Within AMSET without the carriers' screening of phonons (r²SCAN's bands fitted to HSE06's, with spin-orbit coupling), Cs1 K1 Sb2 Sn2 [P3m1, No. 156] (temperature: 300, bands: hse06, carriers: electrons, doping: 19) is found to have an n-type carrier mobility at 300 K computed with AMSET of 1068 cm²/(V s), a second-best-axis μn at 300 K computed with AMSET of 1241 cm²/(V s), a ratio of POP to total scattering rate for electrons in the pristine crystal at T = 300 K of 94 %, a polar optical phonon scattering rate of electrons in the pure crystal at 300 K of 13.7 per ps, a μe (n = 10¹⁹ cm⁻³, 300 K, AMSET) of 378 cm²/(V s) and an AMSET n-type conductivity at 300 K for n = 10¹⁹ cm⁻³ of 606 S/cm.
Within AMSET without the carriers' screening of phonons (r²SCAN's bands fitted to HSE06's, without spin-orbit coupling), α-ZrNI (temperature: 300, bands: hse06, carriers: electrons, doping: 18) is found to have an n-type carrier mobility at 300 K computed with AMSET of 106 cm²/(V s), a second-best-axis μn at 300 K computed with AMSET of 151 cm²/(V s), a ratio of POP to total scattering rate for electrons in the pristine crystal at T = 300 K of 87 %, a polar optical phonon scattering rate of electrons in the pure crystal at 300 K of 31.9 per ps, a μe (AMSET, n = 10¹⁸ cm⁻³, T = 300 K) of 78 cm²/(V s) and an AMSET electrical conductivity at 300 K and an electron concentration of 10¹⁸ cm⁻³ of 12 S/cm.
Within AMSET in r²SCAN with spin-orbit coupling, Ga3 In1 O6 [Cm, No. 8] (temperature: 300, carriers: electrons, doping: 19) is found to have an n-type carrier mobility at 300 K computed with AMSET of 186 cm²/(V s), an n-type Seebeck coefficient S (10¹⁹ cm⁻³, 300 K, AMSET) of -115 μV/K and an n-type PF_max at 300 K calculated with AMSET of 3.3 μW/(cm K²).
As2 Mg1 Se2 Te2 [R3̄m, No. 166] (temperature: 300, bands: hse06, carriers: electrons, doping: 19) was studied in AMSET without the carriers' screening of phonons (r²SCAN's bands fitted to HSE06's, with spin-orbit coupling), where its n-type carrier mobility at 300 K computed with AMSET equals 148 cm²/(V s), its second-best-axis μn at 300 K computed with AMSET equals 166 cm²/(V s), its ratio of POP to total scattering rate for electrons in the pristine crystal at T = 300 K equals 95 %, its polar optical phonon scattering rate of electrons in the pure crystal at 300 K equals 44.7 per ps, its μe (n = 10¹⁹ cm⁻³, 300 K, AMSET) equals 133 cm²/(V s) and its AMSET n-type conductivity at 300 K for n = 10¹⁹ cm⁻³ equals 213 S/cm.
TlGa3O6 [Cm] (temperature: 300, carriers: electrons, doping: 19) was studied in AMSET in r²SCAN with spin-orbit coupling, where its n-type carrier mobility at 300 K computed with AMSET equals 172 cm²/(V s), its n-type Seebeck coefficient S (10¹⁹ cm⁻³, 300 K, AMSET) equals -108 μV/K and its n-type PF_max at 300 K calculated with AMSET equals 3.3 μW/(cm K²).
Mg1 Sb2 Te4 [R3̄m, No. 166] was studied in AMSET without the carriers' screening of phonons (r²SCAN's bands fitted to HSE06's, with spin-orbit coupling), where its n-type carrier mobility at 300 K computed with AMSET equals 537 cm²/(V s), its n-type PF_max at 300 K calculated with AMSET equals 3.9 μW/(cm K²), its n-type Seebeck coefficient S (10¹⁹ cm⁻³, 300 K, AMSET) equals -93 μV/K, its maximum figure of merit zT under electron doping at 300 K using an assumed lattice thermal conductivity equals 0.11, its second-best-axis μn at 300 K computed with AMSET equals 738 cm²/(V s) and its polar optical phonon scattering rate of electrons in the pure crystal at 300 K equals 27.4 per ps.
Ba1 Mg2 Sb2 [P3̄m1, No. 164] (temperature: 300, bands: hse06, carriers: electrons, doping: 19) was studied in AMSET (r²SCAN's bands fitted to HSE06's, with spin-orbit coupling), where its n-type carrier mobility at 300 K computed with AMSET equals 79 cm²/(V s), its second-best-axis μn at 300 K computed with AMSET equals 110 cm²/(V s), its ratio of POP to total scattering rate for electrons in the pristine crystal at T = 300 K equals 96 %, its polar optical phonon scattering rate of electrons in the pure crystal at 300 K equals 62.5 per ps, its μe (n = 10¹⁹ cm⁻³, 300 K, AMSET) equals 122 cm²/(V s) and its AMSET n-type conductivity at 300 K for n = 10¹⁹ cm⁻³ equals 195 S/cm.
Br1 Ge1 Si1 [P3̄m1, No. 164] (temperature: 300, bands: hse06, carriers: electrons, doping: 19) was studied in AMSET (r²SCAN's bands fitted to HSE06's, with spin-orbit coupling), where its n-type carrier mobility at 300 K computed with AMSET equals 416 cm²/(V s), its second-best-axis μn at 300 K computed with AMSET equals 623 cm²/(V s), its ratio of POP to total scattering rate for electrons in the pristine crystal at T = 300 K equals 63 %, its polar optical phonon scattering rate of electrons in the pure crystal at 300 K equals 14.6 per ps, its μe (n = 10¹⁹ cm⁻³, 300 K, AMSET) equals 236 cm²/(V s) and its AMSET n-type conductivity at 300 K for n = 10¹⁹ cm⁻³ equals 379 S/cm.
Within AMSET without the carriers' screening of phonons (r²SCAN's bands fitted to HSE06's, with spin-orbit coupling), Cl4 Cu1 Li1 [P2₁/c, No. 14] is found to have an n-type carrier mobility at 300 K computed with AMSET of 12 cm²/(V s), an n-type PF_max at 300 K calculated with AMSET of 2.5 μW/(cm K²), an n-type Seebeck coefficient S (10¹⁹ cm⁻³, 300 K, AMSET) of -315 μV/K, a maximum figure of merit zT under electron doping at 300 K using an assumed lattice thermal conductivity of 0.07, a second-best-axis μn at 300 K computed with AMSET of 15 cm²/(V s) and a polar optical phonon scattering rate of electrons in the pure crystal at 300 K of 120.3 per ps.
Te3S [P3121] (temperature: 300, bands: hse06, carriers: electrons, doping: 19) was studied in AMSET without the carriers' screening of phonons (r²SCAN's bands fitted to HSE06's, with spin-orbit coupling), where its n-type carrier mobility at 300 K computed with AMSET equals 76 cm²/(V s), its second-best-axis μn at 300 K computed with AMSET equals 76 cm²/(V s), its ratio of POP to total scattering rate for electrons in the pristine crystal at T = 300 K equals 79 %, its polar optical phonon scattering rate of electrons in the pure crystal at 300 K equals 30.8 per ps, its μe (n = 10¹⁹ cm⁻³, 300 K, AMSET) equals 65 cm²/(V s) and its AMSET n-type conductivity at 300 K for n = 10¹⁹ cm⁻³ equals 104 S/cm.
Within AMSET (r²SCAN's bands fitted to HSE06's, with spin-orbit coupling), Ga1 In1 O6 Sn1 Zn1 [R3, No. 146] (temperature: 300, bands: hse06, carriers: electrons, doping: 19) is found to have an n-type carrier mobility at 300 K computed with AMSET of 285 cm²/(V s), a second-best-axis μn at 300 K computed with AMSET of 288 cm²/(V s), a ratio of POP to total scattering rate for electrons in the pristine crystal at T = 300 K of 95 %, a polar optical phonon scattering rate of electrons in the pure crystal at 300 K of 25.1 per ps, a μe (n = 10¹⁹ cm⁻³, 300 K, AMSET) of 204 cm²/(V s) and an AMSET n-type conductivity at 300 K for n = 10¹⁹ cm⁻³ of 326 S/cm.
Within AMSET without the carriers' screening of phonons (r²SCAN's bands fitted to HSE06's, with spin-orbit coupling), Ba2 Sb4 Si1 [I4̄2d, No. 122] (temperature: 300, bands: hse06, carriers: electrons, doping: 19) is found to have an n-type carrier mobility at 300 K computed with AMSET of 38 cm²/(V s), a second-best-axis μn at 300 K computed with AMSET of 42 cm²/(V s), a ratio of POP to total scattering rate for electrons in the pristine crystal at T = 300 K of 97 %, a polar optical phonon scattering rate of electrons in the pure crystal at 300 K of 75.2 per ps, a μe (n = 10¹⁹ cm⁻³, 300 K, AMSET) of 34 cm²/(V s) and an AMSET n-type conductivity at 300 K for n = 10¹⁹ cm⁻³ of 54 S/cm.